HSE06 ΔSCF on r2SCAN geometries run on zincblende cadmium telluride (F-43m), substitutional Na impurity at the Cd site, charge -1, atom: Cd with 4 Te at 2.79 to 2.86 Å, 4.7 Å from the defect (remark: such values missed their lab check, which had only other elements) finished: Cd 3d core-level binding energy shift from the defect-free crystal = -0.31 eV